With r²SCAN, we obtain for CaY3Pt2 (Pmc21) (remark: metallic, and in good metals electrons carry most of the heat) a Pugh ratio (K/G) of 3.14, a longitudinal wave velocity of 3.55 km/s, a transverse elastic wave velocity v_t of 1.68 km/s, an average speed of sound of 1.89 km/s, a characteristic Debye temperature Θ of 191 K and a minimum lattice thermal conductivity of 0.44 W/m·K.